Computed values

| formula | symmetry | case | theory | remark | result |
|---|---|---|---|---|---|
| NaSnIBr2 | P4/mmm | - | GGA-PBE | - | computed VBM–CBM gap 0.2 eV |
| MoReO6 | Pmm2 | - | SevenNet-l3i5 (machine-learned potential) | without LO-TO splitting | highest phonon wavenumber at q = 0 (without LO–TO splitting) 801 cm-1 |
| Ga3P2As | Imm2 | - | GFN1-xTB (tight binding) | - | Debye temperature from elastic wave velocities 341.9 K |
| GeF2 | Pnma | +3% biaxial strain in the (010) plane | PBE+D3(BJ) | - | maximum first-shell bond length around germanium 1.996 Å; strain component in the direction normal to (010) -0.944 % |